Simulation summary

Task: estimate the optB86b-vdW result for hexagonal Cd₂Ti (P6/mmm, No. 191).
Answer: mean atomic volume 19.1 Å³ per atom

Q: What does DFT (r2SCAN) give for rhombohedral Al₅PdCu₄O₁₀ (R3̄m, No. 166)?
A: The mean atomic volume is 10.0 Å³ per atom.

Task: estimate the r2SCAN+rVV10 result for rhombohedral AgSbTe₃ (R3m, No. 160).
Answer: mean atomic volume 29.8 Å³ per atom

Task: estimate the r2SCAN+rVV10 result for trigonal GaGeBi₂ (P3̄m1, No. 164).
Answer: mean atomic volume 30.3 Å³ per atom

Q: What does HSEsol give for HgCd2Te3 (Imm2)?
A: The mean atomic volume is 33.9 Å³ per atom.

Q: What does DFT (r2SCAN) give for monoclinic TaCuTe₃ (P2/m, No. 10)?
A: The mean atomic volume is 27.0 Å³ per atom.

Q: What does r2SCAN+U+rVV10 give for orthorhombic TiGa₂O₄Se (Pbcm, No. 57)?
A: The mean atomic volume is 13.4 Å³ per atom.

Task: estimate the DFT (r2SCAN) result for orthorhombic Ag₂OF (Pnna, No. 52).
Answer: mean atomic volume 14.4 Å³ per atom

Q: What does DFT (r2SCAN) give for orthorhombic Ta₂In₂O₅ (Imm2, No. 44)?
A: The mean atomic volume is 17.0 Å³ per atom.

Q: What does DFT (r2SCAN) give for orthorhombic Mg₃Sr₂O₅ (Immm, No. 71)?
A: The mean atomic volume is 12.5 Å³ per atom.

Task: estimate the DFT (r2SCAN) result for triclinic SnIn₂Nb (P1̄, No. 2) (NM calculation).
Answer: mean atomic volume 24.0 Å³ per atom

Q: What does DFT (r2SCAN) give for hexagonal Pd₅Ni (P6̄m2, No. 187)?
A: The mean atomic volume is 14.4 Å³ per atom.